Computed values

compound & space group & case & method & remark & result \\
\hline
monoclinic indium gallium nitride (In3GaN4) & Pm, #6 & - & PBE & - & lattice constant a 6.982 Å; lattice constant b 3.475 Å; lattice constant c 10.44 Å; density 6.535 g/cm³; mean distance to the nearest neighbour 2.087 Å; β of the conventional cell 109.4 ° \\
monoclinic Zn5S3Te2 & C2, #5 & - & PBEsol & - & lattice constant a 12.57 Å; lattice constant b 5.635 Å; lattice constant c 8.899 Å; density 5.043 g/cm³; mean distance to the nearest neighbour 2.386 Å; β of the conventional cell 134.9 ° \\
B2 CoTi & - & Zn_Ti, on 1 of 16 sublattice sites & PBE & - & lattice constant a 2.974 Å; mean distance from the doped site to its 8 nearest neighbours 2.618 Å; change in volume per atom -0.808 % \\
trigonal Ga4Al2N3P3 & P3m1, #156 & Si_Ga (site 1 of 4), on 1 of 12 sublattice sites & PBEsol & - & lattice constant a 3.507 Å; lattice constant c 17.34 Å; mean distance from the doped site to its nearest neighbour 1.763 Å; change in volume per atom 0.318 % \\
trigonal WMoSeTe3 & P3m1, #156 & - & rev-vdW-DF2 & - & lattice constant a 3.477 Å; lattice constant c 13.80 Å \\
hexagonal niobium molybdenum selenide (NbMoSe4) & P-6m2, #187 & - & rev-vdW-DF2 & - & lattice constant a 3.386 Å; lattice constant c 12.67 Å \\
hexagonal niobium tungsten selenide (NbW3Se8) & P-6m2, #187 & - & r2SCAN+rVV10 & - & lattice constant a 3.339 Å; lattice constant c 26.13 Å \\
monoclinic Co-Cu compound Co2Cu & P2/m, #10 & Pd_Cu, with 12.5% palladium & PBEsol & - & lattice constant a 4.353 Å; lattice constant b 2.464 Å; lattice constant c 6.092 Å; mean distance from the doped site to its 12 nearest neighbours 2.527 Å; change in volume per atom 1.540 % \\
orthorhombic lutetium aluminum gallium boride (Lu2AlGaB8) & Amm2, #38 & - & r2SCAN & - & lattice constant a 3.557 Å; lattice constant b 9.244 Å; lattice constant c 7.257 Å \\
rhombohedral MnFeP2Te6 & R3, #146 & - & rVV10 & doubtful & lattice constant a 7.008 Å; lattice constant c 18.33 Å; density 5.997 g/cm³; mean distance to the nearest neighbour 2.539 Å; mean spacing of the layers 6.109 Å \\
trigonal La-Ni-Zn compound LaNiZn & P31m, #157 & - & PBEsol & - & lattice constant a 7.125 Å; lattice constant c 3.888 Å \\
orthorhombic Ir-Co compound IrCo5 & Cmmm, #65 & - & PBEsol & - & lattice constant a 3.545 Å; lattice constant b 10.52 Å; lattice constant c 3.550 Å; density 12.21 g/cm³; mean distance to the nearest neighbour 2.456 Å; shortest distance between two atoms 2.429 Å \\
rhombohedral In5P4As & R3m, #160 & - & PBEsol & - & lattice constant a 4.188 Å; lattice constant c 51.26 Å \\
tetragonal HfZrSi2O8 & I-4m2, #119 & Al_Si (site 1 of 2), on 1 of 6 sublattice sites & PBE & - & lattice constant a 6.658 Å; lattice constant c 6.073 Å; mean distance from the doped site to its 4 nearest neighbours 1.742 Å; change in volume per atom 1.190 % \\
delafossite CuInO2 & - & Pb_In, on 1 of 7 sublattice sites & PBE & - & lattice constant a 3.409 Å; lattice constant c 17.52 Å; mean distance from the doped site to its 6 nearest neighbours 2.411 Å; change in volume per atom 3.267 % \\
rhombohedral Cd5SeTe4 & R3m, #160 & Bi_Te (site 1 of 4), on 1 of 16 sublattice sites & PBE & - & lattice constant a 4.616 Å; lattice constant c 56.95 Å; mean distance from the doped site to its 4 nearest neighbours 2.891 Å; change in volume per atom 0.369 % \\